Calculated properties

rev-vdW-DF2//r2SCAN+rVV10 predicts that diamond(111), with one H on each top C atom, after adsorbing 2.3 HF per nm² (0.88 nm² cell) (remark: a rebuilt layer, which a real surface needn't reach; r2SCAN+rVV10 missed its lab check on level shifts) has a modification-induced vacuum level shift, measured against the potential deep inside the slab of 0.87 eV.
rev-vdW-DF2//r2SCAN+rVV10 predicts that Ge(100)-(2×1), with one Cl on each dimer atom, after adsorbing 12.5 O per nm² (1.28 nm² cell) (remark: a rebuilt layer, which a real surface needn't reach; r2SCAN+rVV10 missed its lab check on level shifts) has a modification-induced vacuum level shift, measured against the potential deep inside the slab of -0.12 eV.
rev-vdW-DF2//r2SCAN+rVV10 gives GaN(0001) with a 3/4 ratio of F to top-layer Ga, after replacement of 2.9 N per nm² with 3 F per N (1.05 nm² cell) (remark: a rebuilt layer, which a real surface needn't reach; the polar slab has an unscreened field) a modification-induced vacuum level shift, measured against the potential deep inside the slab of 0.20 eV.
r2SCAN+rVV10 gives fluorinated monoclinic ZrO2(001), with 7.5 bridging F per nm², after replacing 3.7 O per nm² by 2 F each (1.07 nm² cell) a modification-induced vacuum level shift, measured against the potential deep inside the slab of 1.32 eV.